tetragonal InSbSe$_{2}$ [P4/mmm] was studied in MS-B86bl, where its volume equals 26.1 Å³ per atom.
cubic Hf$_{3}$ZrCN$_{3}$ [Pm-3m] was studied in MACE-MPA-0 (machine-learned potential), where its volume equals 11.9 Å³ per atom.
rhombohedral Cd$_{3}$Hg$_{2}$SSe$_{4}$ [R3m] was studied in BEEF-vdW, where its volume equals 30.3 Å³ per atom.
cubic Sc$_{4}$PSe$_{3}$ [Pm-3m] (-2% biaxial strain in the (111) plane) was studied in DFT-r2SCAN, where its volume equals 19.5 Å³ per atom.